Calculated properties

crystal; space group; case; experiment; method; remark; result
hexagonal BaF₂; -; P = 16 GPa; BaF2 (cubic, Fm-3m) at ambient pressure: refractive index = 1.475 (at 589 nm); EV93; -; "threshold energy for strong absorption (10 per micrometer) 7.757 eV; reflectivity at 589 nm 6.910 %; refractive index n (λ = 589 nm) 1.713; absorption index k at 589 nm 0.000; refractive index n (λ = 193 nm) 1.905; absorption index k at 193 nm 0.000"
potassium manganese chloride (KMnCl₃); No. 221; -3% biaxial strain parallel to (111); unstrained KMnCl3 (β, Pnma): ordered moment = 3.78 μB (for Mn, spiral magnetic structure); SCAN+rVV10; -; largest single-site spin moment (m_max) 4.448 μB
lutetium oxide (Lu₃O); No. 193; -; -; HSE; -; bulk modulus K 73 GPa
GaB₃N₂P₂; -; two-dimensional crystal, uniaxial strain of +2% in the sheet plane, transverse to the shortest primitive vector, no Poisson relaxation; -; r²SCAN; doubtful; VBM depth below vacuum 5.31 eV
Be4CdSe2Te3; R3m; -; -; r²SCAN; doubtful; average electron effective mass 0.24 m_0
GaSF; No. 38; -; -; HSE06+D3; -; volume per atom 20.6 Å³ per atom
lead zirconium tin oxide (Pb₂ZrSnO₆); No. 25; +2% biaxial strain parallel to (001); -; HSE; -; "cell parameter a 4.209 Å; length of lattice vector b 5.921 Å; cell length c 5.811 Å; mass density 8.260 g/cm^3; mean distance to the closest neighbouring atom 2.108 Å; shortest Sn–X distance (X in the first shell) 2.021 Å"
Hf₃PAs; No. 63; -; -; SevenNet-l3i5 (machine-learned potential); doubtful: it relaxed to a cell whose proportions differ from the given one's by over 8%; softest optical mode frequency at q = 0 (negative if unstable) 17.81 cm-1
CsKTi₂O₁₂I₂; No. 5; +2.4% (001) biaxial strain, out-of-plane dimension fixed; -; vdW-DF2; -; theoretical band gap 1.86 eV
SrCaAu2Ga2; P-3m1; -; -; r²SCAN; -; formation energy -0.73 eV per atom
Hg₂Zn₅Se₂Te₅; No. 160; -; -; optB88-vdW; -; formation energy -0.35 eV per atom
intermetallic Mg₄Pd₃Zn; No. 166; -; -; PET-MAD-S 1.6 (machine-learned potential); without LO-TO splitting; top zone-centre optical mode 281 cm-1